Task: estimate the ωB97M-V/SMD//B3LYP-D4 result for the intermediate in the aqueous cleavage of the B-O bond of [B(OH)2(OOH)-OH]⁻ by H2O2 (keeping its O-O bond) (3 further explicit waters, etchant at 1 mol/L, dissociative path; at this point: with the bond broken and nothing in its place).
Answer: intrinsic atomic orbital charge on the central B 0.96 e and intrinsic atomic orbital charge on the leaving O -0.78 e

Q: What does ωB97M-V/SMD//B3LYP-D4 give for the intermediate in the aqueous cleavage of the B-O bond of [B(OH)3-OSiH3]⁻ (a cluster model of borosilicate glass) by H3PO4 (3 further explicit waters, etchant at 1 mol/L, dissociative path; at this point: with the bond broken and nothing in its place)?
A: The intrinsic atomic orbital charge on the central B is 0.95 e and the intrinsic atomic orbital charge on the leaving O is -0.90 e.

Q: What does ωB97M-V/SMD//B3LYP-D4 give for the second transition state in the aqueous cleavage of the B-F bond of [B(OH)3-F]⁻ by acid hydrolysis with H3O⁺ (3 further explicit waters, etchant at 1 mol/L, dissociative path; at this point: B-O forms and H transfer)?
A: The intrinsic atomic orbital charge on the central B is 0.94 e, the intrinsic atomic orbital charge on the leaving F is -0.61 e and the B-O Wiberg bond order (forming bond) is 0.30.